DFT results

[r2SCAN + a Boltzmann size-effect model] BeRh in Pm-3m, cubic, grain-boundary-free, perfectly rough surfaces (p = 0), orientationally averaged (remark: not checked against measurements; its bulk resistivity comes from a calculation that missed its lab check): line resistivity at 295 K (5 nm CD, aspect ratio 1) = 16.9 μΩ·cm, line resistivity at 295 K (10 nm CD, aspect ratio 1) = 11.3 μΩ·cm, line resistivity at 295 K (20 nm CD, aspect ratio 1) = 8.55 μΩ·cm, line resistivity at 295 K (50 nm CD, aspect ratio 1) = 6.93 μΩ·cm
[r2SCAN + a Boltzmann size-effect model] Al2Ti in Cmmm, (101) top surface, current along [10-1], single crystal with fully diffuse surfaces, with the a axis shorter than b (remark: not checked against measurements; its bulk resistivity comes from a calculation that missed its lab check): line resistivity at 295 K (5 nm CD, aspect ratio 1) = 60.6 μΩ·cm, line resistivity at 295 K (10 nm CD, aspect ratio 1) = 38.6 μΩ·cm, line resistivity at 295 K (20 nm CD, aspect ratio 1) = 27.4 μΩ·cm
[r2SCAN + a Boltzmann size-effect model] rock-salt LuS in Fm-3m, (111) top surface, current in that plane and perpendicular to [10-1], single crystal with fully diffuse surfaces (remark: not checked against measurements; its bulk resistivity comes from a calculation that missed its lab check; the phonons aren't converged): line resistivity at 295 K (5 nm CD, aspect ratio 1) = 45.2 μΩ·cm, line resistivity at 295 K (10 nm CD, aspect ratio 1) = 35.1 μΩ·cm, line resistivity at 295 K (20 nm CD, aspect ratio 1) = 30.4 μΩ·cm
[RPBE + a Boltzmann size-effect model] CsCl-type AgLi in Pm-3m, cubic, grain-boundary-free, perfectly rough surfaces (p = 0), orientationally averaged (remark: not checked against measurements; its bulk resistivity comes from a calculation that missed its lab check): line resistivity at 295 K (5 nm CD, aspect ratio 1) = 28.5 μΩ·cm, line resistivity at 295 K (10 nm CD, aspect ratio 1) = 17.9 μΩ·cm, line resistivity at 295 K (20 nm CD, aspect ratio 1) = 12.5 μΩ·cm, line resistivity at 295 K (50 nm CD, aspect ratio 1) = 9.27 μΩ·cm
[r2SCAN + a Boltzmann size-effect model] CrB-type ZrAl in Cmcm, (001) top surface, current along [100], single crystal with fully diffuse surfaces (remark: not checked against measurements; its bulk resistivity comes from a calculation that missed its lab check): line resistivity at 295 K (5 nm CD, aspect ratio 1) = 25.9 μΩ·cm, line resistivity at 295 K (10 nm CD, aspect ratio 1) = 21.4 μΩ·cm, line resistivity at 295 K (20 nm CD, aspect ratio 1) = 19.2 μΩ·cm
[r2SCAN + a Boltzmann size-effect model] Be2Nb3 in P4/mbm, tetragonal, (111) surface orientation, [10-1] transport direction, no grain boundaries, purely diffuse surface scattering (remark: not checked against measurements; its bulk resistivity comes from a calculation that missed its lab check): line resistivity at 295 K (5 nm CD, aspect ratio 1) = 66.1 μΩ·cm, line resistivity at 295 K (10 nm CD, aspect ratio 1) = 54.6 μΩ·cm, line resistivity at 295 K (20 nm CD, aspect ratio 1) = 49.1 μΩ·cm
[r2SCAN + spin-orbit coupling + a Boltzmann size-effect model] Ni3Sn in P63/mmc, hexagonal, grain-boundary-free, perfectly rough surfaces (p = 0), orientationally averaged (remark: not checked against measurements; its bulk resistivity comes from a calculation that missed its lab check): line resistivity at 295 K (5 nm CD, aspect ratio 1) = 47.8 μΩ·cm, line resistivity at 295 K (10 nm CD, aspect ratio 1) = 31.0 μΩ·cm, line resistivity at 295 K (20 nm CD, aspect ratio 1) = 22.3 μΩ·cm, line resistivity at 295 K (50 nm CD, aspect ratio 1) = 17.2 μΩ·cm
[r2SCAN + a Boltzmann size-effect model] Ru2Si in Pnma, orthorhombic, (111) surface orientation, [1-10] transport direction, no grain boundaries, purely diffuse surface scattering (remark: not checked against measurements; its bulk resistivity comes from a calculation that missed its lab check): line resistivity at 295 K (5 nm CD, aspect ratio 1) = 69.1 μΩ·cm, line resistivity at 295 K (10 nm CD, aspect ratio 1) = 57.5 μΩ·cm, line resistivity at 295 K (20 nm CD, aspect ratio 1) = 51.5 μΩ·cm